a 2-atom Au cluster on bare AlN(10-10), unreacted with the surface
functional: rev-vdW-DF2
remark: the same calculation in r2SCAN+rVV10 missed its lab check
energy of the heaped or upright form less the flat-lying form: 0.83 eV